## a free-standing (001) film of 6 cation layers cut from polar orthorhombic (Pca21) Hf0.5Zr0.5O2, polar axis c, Hf and Zr in alternate planes, at -3% biaxial strain, with 1 × (OH⁻ added on the positive face and H⁺ added on the negative face) per 25 Å² cell
HSE06 on r²SCAN+rVV10 geometries results
remark: not checked against measurements; sensitive to the arrangement of H; the k-mesh can miss a band edge
electron affinity from the bulk CBM at the positive polar surface: 1.76 eV
bulk-based EA of the negatively polarized surface: 2.35 eV

## freestanding (100)-oriented antipolar Pbca HfO2 thin film with a thickness of 6 cation layers, 1 adsorbed HF per face per 26 Å² surface unit cell, indices based on a 10.0 × 5.2 × 5.0 Å unit cell
one-shot HSE06 on r²SCAN+rVV10 orbitals and geometries results
remark: not checked against measurements; sensitive to the arrangement of H; the k-mesh can miss a band edge
EA (bulk band edge, mean of both faces): 2.99 eV

## unsupported (001) thin film of I41/amd anatase TiO2 with a thickness of 6 metal-atom layers, 2×2 slab, coverage of 3 HCl per 57 Å² on each face
one-shot HSE06 on r²SCAN+rVV10 orbitals and geometries results
remark: not checked against measurements; sensitive to the arrangement of H; one-shot gaps come out too wide in this compound; the k-mesh can miss a band edge
electron affinity from the bulk band edge for the surface with the higher vacuum level: 5.10 eV
Eea relative to the bulk conduction-band edge (face with the lower vacuum energy): 5.06 eV

## a free-standing (111) film of 5 cation layers cut from cubic P-43m ZrO2, at -6% biaxial strain, bare, held to its symmetry
one-shot HSE06 on r²SCAN+rVV10 orbitals and geometries results
remark: not checked against measurements; keeps its phase only while its symmetry is held; the k-mesh can miss a band edge
electron affinity from the bulk CBM at the positive polar surface: 2.62 eV
bulk-based EA of the negatively polarized surface: 2.80 eV